First-principles data

According to r2SCAN, Li on Hf's site in monoclinic HfO2 (space group P21/c) (net spin 1 μB at charge 0 and 0 μB at charge -1) (remark: the host also self-traps holes; such energies were too low in their lab check) has an optical ionization energy (vertical) for hole detrapping from charge 0 of 2.12 eV.